Calculated properties

r²SCAN run on baddeleyite-type HfO2, nearest-neighbor Ca_{Hf}–C_{O} pair (remark: the host may rearrange around C_O–Ca_Hf(+4); the host may rearrange around C_O(+6); C_O(+6) may not be converged) finished: binding energy Eb for (C_{O}–Ca_{Hf}) (q = +4) formed from C_{O} (q = +6) + Ca_{Hf} (q = -2) (positive means attraction) = 3.33 eV
r²SCAN with HSE06 band edges run on CdMg5S6 in C2/m, monoclinic, Al_{Mg} defect, site 2a at 0 0 0 finished: charge-state transition level (+/0) referenced to the VBM = 3.05 eV, donor ionization energy (+/0) = 0.02 eV
r²SCAN run on LaB2C2 in P4/mbm, tetragonal, Al in dilute solid solution (remark: it replaces B) finished: dissolution energy at saturation = 2.33 eV, solute-induced volume change = 13.5 Å³ per solute atom
r²SCAN run on Na2S2O7 in P-1, (100) surface, ending in half a plane of O over half a plane of O and O finished: E − E_VBM of occupied surface states = 0.35 eV, average surface stress (fxx + fyy)/2 (positive in tension) = 0.7 N/m
HSE run on hexagonal antiperovskite Ba3SbN, V_{Ba} defect finished: charge-state transition level (2+/+) referenced to the VBM = 0.23 eV, charge-state transition level (2+/+) under the CBM = 1.20 eV
r²SCAN+rVV10 run on La4B4Br5(20-1) in C2/m, monoclinic, Br termination above Br, La and La finished: electron work function = 2.8 eV
r²SCAN+rVV10 with HSE06 band edges run on GeS2 in P4_2/nmc, tetragonal, As_{Ge} defect finished: ZPL energy for electron capture by the +1 charge state = 1.16 eV, Franck–Condon relaxation energy on electron trapping by the +1 charge state = 0.59 eV, avg. phonon energy (e⁻ capture at q = +1) = 37 meV, lower bound on the Huang–Rhys factor S for electron capture in charge state +1 = 15.9, classical barrier for electron capture by multiphonon emission at a center of charge +1 = 0.14 eV, luminescence peak if a centre of charge +1 captures an electron radiatively = 0.57 eV
r²SCAN with HSE06 band edges run on ZrBaO3 in I4/mcm, tetragonal, V_{Zr} defect, in the growth that favours it most finished: defect formation enthalpy with the Fermi energy at midgap = 2.34 eV